Simulation summary

Calculations on the monoclinic Ga$_{2}$AlB$_{2}$As$_{5}$ (010) surface (space group Cm) (5.6 Å thick) with LDA yield a valence band maximum below the vacuum level of 5.36 eV.

With optB88-vdW, we obtain for substitutional lithium on the platinum site in monoclinic Rb$_{2}$PtTe$_{2}$ (space group C2/m) (1 of 7 replaced) (remark: doubtful: it includes the strain energy of another functional's geometry) a ΔE$_{sub}$ of -0.51 eV.

With HSE06, we obtain for the (101) surface of Mg2GeSe4 (space group I-42m) (10.5 Å film) a mean nearest-neighbour (NN) spacing of 2.400 Å, a film thickness (nucleus to nucleus) of 9.264 Å and a closest atom–atom distance of 2.284 Å.

With B1WC, we obtain for chalcopyrite CdSnAs$_{2}$ (remark: doubtful) a theoretical width of the largest electronic gap close to E$_{F}$ of 0.620 eV and a theoretical E$_{LUMO}$ − E$_{HOMO}$ of 0.620 eV. When it is measured, the band gap is 0.26 eV (chalcopyrite).

With r2SCAN+rVV10, we obtain for the trigonal Fe$_{2}$Ni$_{7}$ (0001) surface (space group P-31m) (18.1 Å thick) a work function of 4.92 eV.

With HISS, we obtain for the (100) surface of SnGe3 (space group C2) (10.4 Å film, hydrogen-capped) (remark: doubtful: this k-mesh is coarse for a metal) an electron affinity of 3.43 eV.

With PBEsol, we obtain for a neutral magnesium-site vacancy in trigonal Mg$_{3}$Y$_{3}$IrPt$_{2}$ (space group P31m) (calculated in a cell of 27 atoms) an electronic density of states near the Fermi level (within about 0.4 eV) of 0.624 states/eV per atom.

With MACE-MPA-0 (machine-learned potential), we obtain for hexagonal Cr$_{4}$ZnC$_{2}$P (space group P-6m2) (remark: without LO-TO splitting) an ω$_{max}$(Γ) of 536 cm-1.

Calculations on substitutional indium on the platinum site (site 1 of 2) in trigonal SnPt$_{3}$Se$_{8}$ (space group P-3m1) (1 of 9 replaced) with rVV10 yield a ΔE$_{sub}$ of -0.01 eV.

With r2SCAN, we obtain for rhombohedral CoCu$_{5}$Sn$_{6}$ (space group R-3) a ΔE$_{f}$ of 0.03 eV atom⁻¹.

With r2SCAN, we obtain for the tetragonal Sc$_{5}$Zn$_{4}$Al (101) surface (space group P4/mmm) (13.0 Å thick) an electronic density of states near the Fermi level (within about 0.2 eV) of 0.807 states/eV per atom.

Calculations on a neutral indium-site vacancy in tetragonal Y$_{4}$InSe$_{3}$ (space group I4/mmm) (32-atom cell, chemical potentials of the pure elements) with HSE06 (remark: doubtful: it includes the strain energy of another functional's geometry) yield an energy of formation of 1.96 eV.